Fe$_3$O$_4$F$_2$ (C2/m); r²SCAN+U; ΔE$_f$ -1.79 eV per atom
Ba2K3S6U (#12); r²SCAN+rVV10; ΔE$_f$ -1.92 eV per atom
Y8Zn2S (C2/m); r2SCAN; ΔE$_f$ -0.52 eV per atom
Ba$_4$In$_6$Bi$_7$ (Im$\bar{3}$m); r²SCAN+rVV10; ΔE$_f$ -0.56 eV per atom
Ba$_2$MnI$_6$ (P2$_1$/c); r²SCAN+U+rVV10; ΔE$_f$ -1.68 eV per atom
Ba4PtZn3 (Pmm2); r2SCAN; ΔE$_f$ -0.37 eV per atom
Y6GaP2S3 (C2/m); r2SCAN; ΔE$_f$ -1.91 eV per atom
La$_2$Au$_2$Sn (Immm); r2SCAN; ΔE$_f$ -0.88 eV per atom
Fr2ZnF5 (P4/mmm); r2SCAN; ΔE$_f$ -2.50 eV per atom
La$_2$RhPd$_3$In$_2$ (P3m1); r2SCAN; ΔE$_f$ -0.81 eV per atom
Sr$_2$PtI (P2$_1$/m); r²SCAN+rVV10; ΔE$_f$ -1.22 eV per atom
Ti$_3$Ir$_2$CuGa$_2$Al (Amm2); r2SCAN; ΔE$_f$ -0.73 eV per atom